Simulation summary

## otherwise H-passivated (110) surface of Si, band of the Si-H stretch of SiH3 bonded to Si (3 modes per cell) at the reacting site after the step SiH4(g) → SiH3* + H* (at two bonded surface atoms (bare Si and bare Si)), 1.3 nm² per periodic cell
r2SCAN+rVV10 results
remark: the product may have lower forms
harmonic wavenumber of the band's lowest mode: 2192 cm-1
harmonic wavenumber of the band's highest mode: 2235 cm-1
harmonic wavenumber (as seen by a field normal to the surface): 2193 cm-1
harmonic wavenumber (as seen by a field parallel to the surface): 2222 cm-1

## (101)-oriented alpha-cristobalite SiO2 with 4.9 Q3 Si-OH surface sites per nm², band of the O-H stretch of weakly hydrogen-bonded OH bonded to Si (3 modes per cell) at the reacting site after the step O-H* + SiMe3Cl → O-SiMe2Cl* + CH4, 1.6 nm² per periodic cell
r2SCAN+rVV10 results
remark: such values missed their lab check in r2SCAN+rVV10; the product may have lower forms
harmonic wavenumber of the band's lowest mode: 3709 cm-1
harmonic wavenumber of the band's highest mode: 3749 cm-1
harmonic wavenumber (as seen by a field normal to the surface): 3736 cm-1
harmonic wavenumber (as seen by a field parallel to the surface): 3728 cm-1